Simulation summary

We ran GGA-PBEsol on a (110)-oriented surface of monoclinic InZn2Y8 (space group C2/m) (14.4 Å thick) and found that its average DOS within approximately ±0.2 eV of the Fermi level is 1.179 states/eV per atom.